DFT results

When the V_C (q = 0) defect (next to 3 Mo and 3 Zr) in MoZrTi₂C₄ in R3m (32 atoms per supercell) is calculated with HISS (remark: doubtful: the average over energy may be far from the value at the Fermi level itself, and can even change the other way), the electronic density of states near the Fermi level (within about 0.4 eV) is 0.200 states/eV per atom.

When the Ag_Ti defect in NiTi₃Zr₃Sb₂ in P31m (substituted fraction x = 1/9) is calculated with r2SCAN, the electronic density of states near the Fermi level (within about 0.4 eV) is 0.835 states/eV per atom.

We ran PBEsol on the In_Si defect in W₄C₃Si in P6₃/mmc (with 16.7% indium) and found that its electronic density of states near the Fermi level (within about 0.4 eV) is 0.532 states/eV per atom.

We ran r2SCAN on the V_Ga (q = 0) defect (site 4 of 4) in Ga₅Ti₃ in Pmmm (32 atoms per supercell) and found that its electronic density of states near the Fermi level (within about 0.4 eV) is 0.533 states/eV per atom.

We ran r2SCAN on Zr₈C₅N₃ in R3̄m and found that its electronic density of states near the Fermi level (within about 0.4 eV) is 0.219 states/eV per atom.

We ran r²SCAN-L on Hf5W in Cmmm and found that its electronic density of states near the Fermi level (within about 0.4 eV) is 1.099 states/eV per atom.

When Ti₃Zr₂HfN₆ in P2/m is calculated with r2SCAN, the electronic density of states near the Fermi level (within about 0.4 eV) is 0.423 states/eV per atom.

When the Cᵢ (q = 0) defect in Al₄PdY₅ in P4/mmm (40 atoms per supercell) is calculated with r2SCAN, the electronic density of states near the Fermi level (within about 0.4 eV) is 0.437 states/eV per atom.

When WNb₃S₈ in R3̄m is calculated with GFN1-xTB (tight binding), the electronic density of states near the Fermi level (within about 0.4 eV) is 0.871 states/eV per atom.

We ran PBEsol on the Ag_Ni (q = 0) defect (site 3 of 4) in In₆AgAuNi₄ in P2/m (36 atoms per supercell) and found that its electronic density of states near the Fermi level (within about 0.4 eV) is 0.439 states/eV per atom.

We ran PBEsol on the Oᵢ (q = 0) defect in Pd₃Ir in I4/mmm (32 atoms per supercell) and found that its electronic density of states near the Fermi level (within about 0.4 eV) is 1.346 states/eV per atom.

When the Al_Ga defect in BiGa₂Sr₅ in Fmmm (substituted fraction x = 1/8) is calculated with HSE06, the electronic density of states near the Fermi level (within about 0.4 eV) is 0.698 states/eV per atom.

We ran r2SCAN on InPd₂O₄ in I4₁/a and found that its electronic density of states near the Fermi level (within about 0.4 eV) is 0.306 states/eV per atom.

We ran r²SCAN+SOC on CaLaN4 in C2 and found that its electronic density of states near the Fermi level (within about 0.4 eV) is 0.453 states/eV per atom.

We ran r2SCAN on NiPd₃Ge₄ in Pm and found that its electronic density of states near the Fermi level (within about 0.4 eV) is 0.287 states/eV per atom.

We ran OFR2 on NbCa₅O₆ in C2/m and found that its electronic density of states near the Fermi level (within about 0.4 eV) is 0.508 states/eV per atom.